First-principles data

tetragonal Ba2As (barium arsenide) in I4/mmm, (100) surface plane, film thickness 7.4 Å | DFT-PBEsol | mean nearest-neighbor separation 3.267 Å | extent of the slab's atomic coordinates along the surface normal 6.405 Å | smallest interatomic separation 3.096 Å
tetragonal Fe2NiAs (iron nickel arsenide) in I4/mmm, (100) surface plane, film thickness 3.5 Å | DFT-r2SCAN | mean nearest-neighbor separation 2.388 Å | extent of the slab's atomic coordinates along the surface normal 2.533 Å | smallest interatomic separation 2.353 Å
orthorhombic NiGe in Pnma, (001) surface, 5.7 Å film | DFT-r2SCAN | mean nearest-neighbor separation 2.323 Å | extent of the slab's atomic coordinates along the surface normal 4.559 Å | smallest interatomic separation 2.309 Å
rhombohedral La2Pd6B (lanthanum palladium boride) in R-3m, (0001) surface plane, film thickness 20.5 Å | DFT-r2SCAN | mean nearest-neighbor separation 2.349 Å | extent of the slab's atomic coordinates along the surface normal 18.60 Å | smallest interatomic separation 2.131 Å
Ba3Au2Ge4, (001) film, about 9 Å thick (on the ordered crystal's own axes), with Ca for the outermost Ba | DFT-PBEsol | mean nearest-neighbor separation 2.742 Å | thickness t measured between outermost atomic centres 6.517 Å | separation between a replacement atom and the closest atom in the rest of the thin film 3.130 Å
orthorhombic CdHg2Zn2Se5 (cadmium mercury zinc selenide) in Imm2, (010) surface plane, film thickness 8.3 Å | DFT-HSE06 | mean nearest-neighbor separation 2.511 Å | extent of the slab's atomic coordinates along the surface normal 7.028 Å | smallest interatomic separation 2.411 Å
rhombohedral indium sulphide(10-10) in R-3c, film thickness 3.8 Å | DFT-HSE06 | mean nearest-neighbor separation 2.466 Å | extent of the slab's atomic coordinates along the surface normal 2.745 Å | smallest interatomic separation 2.440 Å
orthorhombic ZrSSe in Pmn2_1, sheet, 3L | HSE06+D3 | mean nearest-neighbor separation 2.592 Å | thickness t measured between outermost atomic centres 15.80 Å | mean interlayer distance 6.305 Å
orthorhombic intermetallic Ti6Co5Cu(001) in Immm, film thickness 6.3 Å | DFT-PBEsol | mean nearest-neighbor separation 2.462 Å | extent of the slab's atomic coordinates along the surface normal 4.313 Å | smallest interatomic separation 2.366 Å
tetragonal intermetallic TaAu2Cu(110) in P4/mmm, film thickness 8.2 Å | DFT-r2SCAN | mean nearest-neighbor separation 2.694 Å | extent of the slab's atomic coordinates along the surface normal 6.285 Å | smallest interatomic separation 2.644 Å
tetragonal intermetallic NbW8(100) in I4/mmm, film thickness 9.5 Å | DFT-r2SCAN | mean nearest-neighbor separation 2.651 Å | extent of the slab's atomic coordinates along the surface normal 7.862 Å | smallest interatomic separation 2.537 Å
orthorhombic intermetallic Ti2In(010) in Cmcm, film thickness 14.4 Å | DFT-r2SCAN | mean nearest-neighbor separation 2.779 Å | extent of the slab's atomic coordinates along the surface normal 11.95 Å | smallest interatomic separation 2.682 Å
trigonal intermetallic Ti2NbAl3(11-20) in P-3m1, film thickness 9.0 Å | DFT-PBEsol | mean nearest-neighbor separation 2.662 Å | extent of the slab's atomic coordinates along the surface normal 7.149 Å | smallest interatomic separation 2.605 Å
D03 Fe3Ge(110), film thickness 8.0 Å | DFT-PBEsol | mean nearest-neighbor separation 2.426 Å | extent of the slab's atomic coordinates along the surface normal 6.427 Å | smallest interatomic separation 2.414 Å
rhombohedral cadmium(II) sulfide(11-20) in R3m, film thickness 10.3 Å | DFT-HSE06 | mean nearest-neighbor separation 2.496 Å | extent of the slab's atomic coordinates along the surface normal 8.585 Å | smallest interatomic separation 2.443 Å
hexagonal scandium monosulphide(11-20) in P6_3/mmc, film thickness 3.6 Å | DFT-r2SCAN | mean nearest-neighbor separation 2.490 Å | extent of the slab's atomic coordinates along the surface normal 2.299 Å | smallest interatomic separation 2.490 Å